| Compound | Case | Method | Remark | Result |
|---|---|---|---|---|
| the aqueous cleavage of the Ti-N bond of Ti(OH)3-NH2 (a cluster model of the oxidised surface of a nitride of Ti) by HF with H3O⁺ | 3 further explicit waters, etchant at 1 mol/L, its parts already together, an alternative to the lowest path found, a path on which the metal first binds the new group | LC-ωPBE-D3(BJ)/SMD//B3LYP-D4 | this method missed its lab check; the metal has fewer neighbors than in many solids, so may react far more easily than its film; the metal may hold too few waters; ωB97M-V's barriers on metals are below measured ones | Gibbs free energy of activation ΔG‡ at 25 °C for the greatest climb from the reactants or any previously reached minimum 43.1 kJ mol⁻¹ |
| InAs(110) (bare) | band of the Hf-Cl stretch of Cl bonded to Hf (the higher in wavenumber of 2 such; one mode per cell) at the reacting site after the step HfCl4 → HfCl3* + Cl*, A_cell = 1.6 nm² | r²SCAN+rVV10 | the product may have lower forms | mean length of the bonds involved in the stretch 2.286 Å |